DFT results

When SrAuCuGe2 (space group I-4m2, No. 119) is calculated with PET-OMat-S (machine-learned potential), the E_f is -0.4 eV per atom. When Mg3Te2Se (space group Immm, No. 71) is calculated with vdW-DF2, the E_f is -1.0 eV per atom. We ran HSE06 on CuInSSe (space group Cc, No. 9) and found that its E_f is -0.6 eV per atom. We ran vdW-DF-cx on CaYCuSe3 (space group Cmcm) (remark: doubtful: it includes the strain energy of another functional's geometry) and found that its E_f is -1.6 eV per atom. When V8Ir (space group I4/mmm, No. 139) is calculated with AM05 (remark: doubtful: it includes the strain energy of another functional's geometry), the E_f is -0.2 eV per atom. We ran SG4 on HfTiSi2 (space group Amm2, No. 38) and found that its E_f is -0.9 eV per atom. When Co3IrSb4TeSe3 (space group R3, No. 146) is calculated with MS2 (remark: doubtful: it includes the strain energy of another functional's geometry), the E_f is -0.4 eV per atom. We ran PBEsol on NaLi2Sb (space group Fm-3m, No. 225) and found that its E_f is -0.6 eV per atom. We ran PBEsol on SnPbGe4S2Te4 (space group Cm, No. 8) and found that its E_f is -0.2 eV per atom. We ran LDA on C15 TaV2 and found that its E_f is -0.1 eV per atom. We ran MACE-MPA-0 (machine-learned potential) on CaPdP2O6 (space group R3, No. 146) and found that its E_f is -2.0 eV per atom. We ran PBEsol on Sc2ZrN3 (space group I4/mmm, No. 139) and found that its E_f is -2.1 eV per atom.